DFT results

With rev-vdW-DF2, we obtain for CH₃OH* dissociation to CH₂OH* + H* on Cl/Ru(0001) with 5.9 Cl atoms/nm² (surface cell area 1.02 nm²) (remark: this method missed its lab check on clean surfaces' barriers) a barrier height from the adsorbed reactant to the transition state of 0.89 eV, an Ea,rev (from separately adsorbed products) of 0.66 eV and a transition-state destabilization relative to the clean surface, both energies referenced to the gas (positive = less stable) of 0.09 eV.

With rev-vdW-DF2, we obtain for the cleavage of CH₃C(CH₃)N* into CH₃C(CH₂)N* and H* on the Al/Cu-terminated (101) surface of θ-phase CuAl₂ (remark: this method missed its lab check) a barrier height from the adsorbed reactant to the transition state of 0.95 eV.

Calculations on the reaction tmm* → CH2C(CH)CH2* + H* on Al-terminated Ni2Al3(10-11) (tmm: trimethylenemethane) with rev-vdW-DF2 (remark: this method missed its lab check) yield a barrier height from the adsorbed reactant to the transition state of 1.90 eV.

Calculations on the surface reaction CCHCHCHCC_ads → CCCHCHCC_ads + H_ads on single-crystal Rh(100) with r2SCAN+rVV10//rev-vdW-DF2 (remark: the same calculation in rev-vdW-DF2 missed its lab check) yield a barrier height from the adsorbed reactant to the transition state of 0.38 eV.

With rev-vdW-DF2, we obtain for the dissociation step *CCO → *CO + *C on the (110) facet of RuAl terminated by both Al and Ru (remark: this method missed its lab check) a barrier height from the adsorbed reactant to the transition state of 0.40 eV.

Calculations on the reaction Ru(cyclo[CH2CHCHCHCHCH])* → Ru* + cyclo[CH2CHCHCHCHCH]* on Ru/Si-terminated CsCl-type RuSi(110) precovered with 14.4 Si per nm² (surface cell area 0.97 nm²) with optB88-vdW//rev-vdW-DF2 (remark: the same calculation in rev-vdW-DF2 missed its lab check on clean surfaces' barriers; only an estimate, as no saddle converged) yield a barrier height from the adsorbed reactant to the transition state of 2.21 eV, an Ea,rev (from separately adsorbed products) of 2.38 eV and a transition-state destabilization relative to the clean surface, both energies referenced to the gas (positive = less stable) of -0.59 eV.

Calculations on the elementary step Al(C₂H₅)₃* → Al(C₂H₅)₂* + C₂H₅* on Al₃Sc(111) (Al/Sc termination) precovered with 2.5 Cp per nm² (surface cell area 2.03 nm²) with r2SCAN+rVV10//rev-vdW-DF2 (remark: the same calculation in rev-vdW-DF2 missed its lab check on clean surfaces' barriers; the surface itself rearranges) yield a barrier height from the adsorbed reactant to the transition state of 0.32 eV.

With rev-vdW-DF2, we obtain for the surface reaction NHNH_ads → NHN_ads + H_ads on single-crystal Ir(100) (remark: this method missed its lab check) a barrier height from the adsorbed reactant to the transition state of 1.15 eV and a transition-state energy referenced to the vapour-phase reactant of -2.11 eV.